Computed values

r2SCAN shifted to the HSE06 gap predicts that La2Zn2O5 (Pnma, no. 62) has a long-wavelength refractive index of 2.02, a high-frequency relative permittivity of 4.07, a refractive index n (λ = 589 nm) of 2.06, a long-wavelength birefringence of 0.033, an optical birefringence at 589 nm of 0.035 and an Abbe number of 36.